bond-scission step acac(ad) → CH3C(O)CHC(CH2)O(ad) + H(ad) on the Rh(211) facet, acac: acetylacetonate / rev-vdW-DF2 (remark: not checked against measurements) / reaction energy at infinite separation of the adsorbed species: -0.22 eV
Co2YSi2 (I4/mmm, tetragonal) / r²SCAN + SOC + Boltzmann transport (remark: the same calculation in r2SCAN missed its lab check) / ρ_a(373 K), phonon-limited: 21.9 μΩ cm / phonon-limited electrical resistivity along c at 373 K: 10.6 μΩ cm / ρ_ph,avg at 373 K (average over directions): 16.1 μΩ cm